DFT results

Crystal, Symmetry, System, Theory, Remark, Result
CaFe2P2, #139, -, DFT (r2SCAN), -, enthalpy of formation -0.73 eV/atom
Ru2Nb2CN3, #139, at 10 GPa, DFT (PBEsol), -, average volume per atom 9.9 Å³/atom
Mg2SnSiN4, I-4, +3% biaxial strain in the (001) plane, DFT (PBEsol), -, strain perpendicular to the (001) plane -4.490 %
AuGaO2, #194, on the lattice of AgGaO2, DFT (PBE), -, mean distance to the closest neighbouring atom 2.049 Å; average distance from the Au site to its 2 nearest neighbors 2.118 Å
BaSrZr2O6, P4/mmm, -, DFT (PBEsol), -, electron effective mass 0.49 mₑ
AgNO2, #44, +2.4% uniaxial strain along [100], rVV10, without LO-TO splitting, highest optical phonon frequency at Γ 1232 cm⁻¹
Na2HCl, #166, -, DFT (PBEsol), without LO-TO splitting, highest optical phonon frequency at Γ 656 cm⁻¹
ordered Si0.5Sn0.5, #194, -, DFT (r2SCAN), -, electronic density of states near the Fermi level (within about 0.2 eV) 0.500 states/eV per atom; average Fermi velocity 10.96 10⁵ m/s
Al4PAs3, Amm2, -, PET-MAD-S 1.6 (machine-learned potential), without LO-TO splitting, highest optical phonon frequency at Γ 394 cm⁻¹
beta′-AgZn, Pm-3m, +2% biaxial strain in the (001) plane, DFT (PBEsol), -, electronic density of states near the Fermi level (within about 0.2 eV) 0.246 states/eV per atom; average Fermi velocity 14.08 10⁵ m/s
HfPtS4, #10, -, GW (G₀W₀@PBE), -, computed min. direct gap 1.604 eV
Nb2Ti3N5, #139, on the lattice of Hf2Ti3N5, DFT (r2SCAN), -, electronic density of states near the Fermi level (within about 0.2 eV) 0.450 states/eV per atom
C15 SrPt2, -, -, PET-OMAD-S (machine-learned potential), -, average volume per atom 19.4 Å³/atom
Mg3Fe3As4, #215, -, PET-OMat-S (machine-learned potential), not the ground state, B0 60 GPa
CuO, #64, -, rev-vdW-DF2, doubtful, electronic density of states near the Fermi level (within about 0.2 eV) 0.873 states/eV per atom
BaHfSb2, #139, -, DFT (PBEsol), -, electronic density of states near the Fermi level (within about 0.2 eV) 0.830 states/eV per atom